formula  space group  system  theory  remark  total magnetic moment per atom [μ_B/atom]  measured
Mg4CuO5  Immm  -  r2SCAN meta-GGA  -  0.1  -
FeCaSrBeO6  F-43m  -  r2SCAN meta-GGA  -  0.4  -
GaCuU  P-62m  -  DFT (PBEsol)  -  0.8  -
Ir2MnGa  P4/mmm  -  DFT (PBEsol)  -  1.0  -
MnGaNO  Pca21  -  AK13  not the ground state  1.2  -
NiPt2Co2  Imm2  ε_biax = -2.25% in the (001) plane, all other strains zero  DFT (PBEsol)  -  1.0  -
Ni4Co3  R3  -  OFR2  -  1.1  -
orthorhombic CoMnGe  -  -  SOGGA  -  1.2  saturation moment per atom = 1.29 μB (TiNiSi type)
MoO2  Pa-3  -  LAK  -  0.7  -
V5MgO12  C2  -  HSE12s  -  0.2  -
GdTlS2  R-3m  -  HSE06 hybrid DFT  -  1.8  -
FeMoO3F2  Cmcm  -  PBE+U  -  0.0  -